Calculated properties

gaseous MgF(NH2)⁺, doublet, cation of: amidofluoromagnesium by ωB97X-D3(BJ) => Mg-F distance 1.720 Å, Mg-N distance 2.087 Å, F-Mg-N angle 179 degrees